Simulation summary

PBEsol run on intermetallic InAl6(100) surface (#12), 14.2 Å thick film finished: mean distance to the nearest neighbour = 2.790 Å, distance between the film's outermost nuclei = 13.46 Å, shortest distance between two atoms = 2.717 Å
PBE run on Sb4PTe5, sheet, close pair finished: lattice constant a = 8.451 Å, height between the outermost atoms = 7.472 Å, shortest distance between the two P atoms = 3.974 Å
LDA run on CdH2O2 (P-3m1), sheet, 2 layers finished: mean electron mass = 0.33 m_e
PBEsol run on Al3GaIn2P3As3(010) surface (#8), 12.1 Å thick film finished: ionization energy = 5.25 eV
HSE06 run on Zr3GeO8 (#10) finished: calculated band gap = 4.04 eV
PBE run on ordered In0.5Al0.5As0.5Sb0.5 (#160), Ge_As center, on 1 of 7 sublattice sites finished: density of states within about 0.4 eV of the Fermi level = 0.132 states/eV per atom
PW91 run on intermetallic CoCu (#187) finished: density of states within about 0.2 eV of the Fermi level = 1.064 states/eV per atom, mean Fermi velocity = 2.987 10⁵ m/s, spin polarisation near the Fermi level = -66.96 %, largest spin moment on one atom = 1.511 μB
PBEsol run on TiZrSn2S8 (C2/m) finished: density = 3.944 g/cm³, mean distance to the nearest neighbour = 2.485 Å, lattice constant a = 12.34 Å, lattice constant b = 7.296 Å, lattice constant c = 7.071 Å, β of the conventional cell = 123.1 °
HSE06@PBE run on Sn3S5Se (#146), nanosheet, 2-layer stack finished: calculated smallest direct gap = 2.144 eV
LDA run on tungsten molybdenum carbide WMoC (#14) finished: density of states within about 0.4 eV of the Fermi level = 0.515 states/eV per atom
LDA run on zinc-blende cadmium(II) telluride(110) surface (#216), 11.3 Å thick film finished: ionization energy = 5.38 eV; vs observed: ionisation energy = 5.78 eV ((110) face, photothreshold)
MACE-MPA-0 (machine-learned potential) run on manganese iron nitride MnFe7N2 (#123), neutral Fe_N center, 40 atoms per supercell, pure elements as reference finished: defect formation energy = 5.47 eV